Simulation summary

With PET-OMat-S (machine-learned potential), we obtain for orthorhombic RhCo7 (space group #69) (remark: without LO-TO splitting) a top zone-centre optical mode of 253 cm^-1.
With HSE06@PBE, we obtain for rhombohedral Li2SbNbO6 (space group #148) (-0.75% uniaxial strain along [0001]) a computed lowest direct bandgap of 5.232 eV.
Calculations on MgAl2O4 spinel (space group Fd-3m) (-0.5% biaxial strain in the (001) plane) with DFT-PBEsol yield a density ρ of 3.564 g/cc, an avg. NN distance r_NN of 1.921 Å, a shortest Al nearest-neighbour distance of 1.918 Å, a longest Al bond length in the first coordination shell of 1.927 Å and a relative change in the (001) interplanar spacing of 0.572 %. As measured, unstrained MgAl2O4 (Fd-3m) has a density of 3.6 g/cm³.
With MACE-MPA-0 (machine-learned potential), we obtain for tetragonal LaGdCuO4 (space group #107) (+1.5% biaxial strain in the (001) plane, other dimensions held) an energy difference ΔE with respect to the unstrained lattice of 6.926 meV atom⁻¹ and an average in-plane normal stress (+ tensile, − compressive) of 5.216 GPa.
Calculations on rhombohedral MnVO3 (space group #148) (at 1.5 GPa) with DFT-PBE (remark: doubtful) yield a D(E) averaged from about 0.2 eV below to about 0.2 eV above E_F of 0.383 states/eV per atom and a spin polarization near E_F of -85.17 %.
With PBE+D3(BJ), we obtain for orthorhombic NbW3Se8 (space group #44) (-1% biaxial strain in the (010) plane) a unit-cell edge length a of 3.284 Å, a unit cell dimension b of 25.41 Å, a c-axis length of 5.688 Å, a density ρ of 8.928 g/cc, an avg. NN distance r_NN of 2.537 Å and a shortest Se nearest-neighbour distance of 2.527 Å.
Calculations on rhombohedral SnCdSSe (space group #160) with DFT-PBE yield a hole eff. mass (directional harmonic avg.) of 0.481 m_e.
With PBE+U, we obtain for trigonal MnZnOS (space group #156) a conduction-band effective mass of 0.16 m_e.